Computed values

Bi1 Lu1 O8 V2 (I-4m2, #119)
functional: DFT (PBEsol)
longitudinal speed of sound in a polycrystal: 5.543 km/s
transverse speed of sound in a polycrystal: 2.685 km/s
elastic Debye temperature: 377.6 K

Al4 As1 In2 P3 Sb2 (C2, #5)
functional: DFT (PBEsol)
longitudinal speed of sound in a polycrystal: 5.125 km/s
transverse speed of sound in a polycrystal: 2.788 km/s
elastic Debye temperature: 316.6 K

Ba2 Cr1 O6 Te1 (Fm-3m, #225)
functional: HSE06 hybrid DFT
longitudinal speed of sound in a polycrystal: 6.393 km/s
transverse speed of sound in a polycrystal: 3.758 km/s
elastic Debye temperature: 521.2 K

H1 Na1 (Fm-3m, #225)
functional: PET-OMAD-S (machine-learned potential)
longitudinal speed of sound in a polycrystal: 5.680 km/s
transverse speed of sound in a polycrystal: 3.551 km/s
elastic Debye temperature: 485.8 K

Co4 Mg1 Y1 (F-43m, #216)
functional: PET-OMat-S (machine-learned potential)
longitudinal speed of sound in a polycrystal: 4.794 km/s
transverse speed of sound in a polycrystal: 2.236 km/s
elastic Debye temperature: 308.2 K

Au1 Ba1 Ca1 Sb1 (F-43m, #216)
functional: PET-OMAD-S (machine-learned potential)
longitudinal speed of sound in a polycrystal: 2.857 km/s
transverse speed of sound in a polycrystal: 1.299 km/s
elastic Debye temperature: 141.1 K

ordered KYSe0.5S1.5 (Cm, #8)
functional: DFT (PBEsol)
remark: doubtful: it relaxed to a cell whose proportions differ from the given one's by over 8%
longitudinal speed of sound in a polycrystal: 4.724 km/s
transverse speed of sound in a polycrystal: 2.697 km/s
elastic Debye temperature: 300.4 K

Al5 In1 P6 (C222, #21)
functional: HSE06 hybrid DFT
longitudinal speed of sound in a polycrystal: 7.298 km/s
transverse speed of sound in a polycrystal: 4.113 km/s
elastic Debye temperature: 491.6 K

Nb6 Ni1 Rh1 (Pm-3, #200)
functional: MACE-MPA-0 (machine-learned potential)
longitudinal speed of sound in a polycrystal: 5.836 km/s
transverse speed of sound in a polycrystal: 2.991 km/s
elastic Debye temperature: 389.3 K

ordered CuAlSe0.5S0.5Te (C2, #5)
functional: DFT (PBEsol)
longitudinal speed of sound in a polycrystal: 4.598 km/s
transverse speed of sound in a polycrystal: 2.379 km/s
elastic Debye temperature: 278.7 K

C4 Ta1 Ti2 V3 (C2, #5)
functional: DFT (PBEsol)
remark: doubtful: it relaxed to a cell whose proportions differ from the given one's by over 8%
longitudinal speed of sound in a polycrystal: 7.577 km/s
transverse speed of sound in a polycrystal: 4.469 km/s
elastic Debye temperature: 657.5 K

Al1 Be1 In1 S2 Se2 (C2, #5)
functional: DFT (PBEsol)
longitudinal speed of sound in a polycrystal: 4.567 km/s
transverse speed of sound in a polycrystal: 2.589 km/s
elastic Debye temperature: 305.8 K